DFT results

Compound, Space group, System, Functional, Remark, Energy of substitution [eV]
akimotoite (MgSiO3), R-3, "Ir substituting for Si, 1 in 14", HSE06, doubtful: it includes the strain energy of another functional's geometry, 7.46